Simulation summary

| compound | case | functional | remark | smallest of the three pseudocubic lattice parameters [Å] | middle pseudocubic lattice parameter [Å] | longest cell edge in the pseudocubic setting [Å] |
|---|---|---|---|---|---|---|
| tetragonal (P42/nmc) HfO2 with Gd on 12.5% of the cation sites and Ta on 12.5% of the cation sites | stress-free, one quasi-random Hf24Gd4Ta4O64 cell | LDA | not checked against measurements | 5.053 | 5.061 | 5.106 |
| antipolar orthorhombic (Pbca) ZrO2 with Ba on 3.12% of the cation sites and compensating vacancies on 1.56% of the O sites | clamped to the polar phase's (001) plane at 0% biaxial strain, in its own lowest orientation, one quasi-random Zr31BaO63 cell | r2SCAN | not checked against measurements | 5.074 | 5.119 | 5.308 |
| 12.5 cat.% La + 6.25 cat.% Si co-doped tetragonal ZrO2 (P42/nmc) with compensating O vacancies on 3.12% of O sites | fully relaxed, single Zr26La4Si2O62 SQS | r2SCAN | not checked against measurements; the tetragonal cell is distorted, and is tetragonal only on average | 5.166 | 5.213 | 5.223 |
| tetragonal polymorph of Hf0.5Zr0.5O2 (P42/nmc) with silicon replacing 12.5% of the host cations | fully relaxed, single Hf14Zr14Si4O64 SQS | r2SCAN | not checked against measurements; the tetragonal cell is distorted, and is tetragonal only on average | 5.018 | 5.057 | 5.264 |
| polar orthorhombic (Pca21) HfO2 with Mg on 3.12% of the cation sites and compensating vacancies on 1.56% of the O sites | clamped to the polar phase's (111) plane at +1% biaxial strain, in its own lowest orientation, one quasi-random Hf31MgO63 cell | LDA | not checked against measurements | 5.000 | 5.021 | 5.198 |
| monoclinic (P21/c) HfO2 with Sn on 6.25% of the cation sites | clamped to the polar phase's (111) plane at +2% biaxial strain, in its own lowest orientation, one quasi-random Hf30Sn2O64 cell | r2SCAN | not checked against measurements | 4.950 | 5.124 | 5.304 |
| ZrO2, tetragonal, S.G. P42/nmc, cation sites 6.25% Ca and 6.25% W | fully relaxed, single Zr28Ca2W2O64 SQS | r2SCAN+rVV10 | not checked against measurements | 5.094 | 5.105 | 5.230 |
| P21/c monoclinic HfO2 with 6.25% La and 6.25% Gd cation-site substitution and 3.12% compensating O-site vacancies | fully relaxed, single Hf28La2Gd2O62 SQS | HSE06 | not checked against measurements | 5.175 | 5.226 | 5.337 |
| Hf0.5Zr0.5O2, tetragonal, S.G. P42/nmc, cation sites 6.25% La and 6.25% P | fully relaxed, single Hf14Zr14La2P2O64 SQS | LDA | not checked against measurements; the tetragonal cell is distorted, and is tetragonal only on average | 5.054 | 5.080 | 5.144 |
| antipolar orthorhombic Pbca Hf0.5Zr0.5O2 with 3.12% uncompensated O vacancies on the O sites | fully relaxed, single Hf16Zr16O62 SQS | LDA | not checked against measurements | 4.969 | 4.994 | 5.194 |
| antipolar o-ZrO2 (Pbca) | -3% biaxial strain relative to the polar phase's (111) plane, lowest-energy orientation for this phase | PBEsol | not checked against measurements | 4.983 | 5.014 | 5.189 |
| ZrO2, tetragonal, S.G. P42/nmc, cation sites 12.5% La and 12.5% Ta | fully relaxed, single Zr24La4Ta4O64 SQS | LDA | not checked against measurements | 5.107 | 5.120 | 5.156 |
| ZrO2:Ti (6.25 cat%) in the monoclinic P21/c phase | in-plane cell vectors of the polar phase's (111) plane scaled by -1% biaxial strain, own orientation of lowest energy, one special quasi-random Zr30Ti2O64 cell | r2SCAN | not checked against measurements; the monoclinic phase is strongly distorted | 5.075 | 5.179 | 5.399 |
| W:HfO2, monoclinic P21/c, with W on 12.5% and compensating vacancies on 6.25% of the cation sites | fully relaxed, single Hf26W4O64 SQS | HSE06 | not checked against measurements | 5.121 | 5.146 | 5.318 |
| 6.25 cat.% Y + 3.12 cat.% Ti co-doped tetragonal HfO2 (P42/nmc) with compensating O vacancies on 1.56% of O sites | fully relaxed, single Hf29Y2TiO63 SQS | PBEsol | not checked against measurements | 5.069 | 5.072 | 5.135 |
| tetragonal (P42/nmc) Hf0.5Zr0.5O2:Be with Be at a cation-site fraction of 6.25% and compensating V_O at an O-site fraction of 3.12% | fully relaxed, single Hf15Zr15Be2O62 SQS | LDA | not checked against measurements | 5.009 | 5.014 | 5.079 |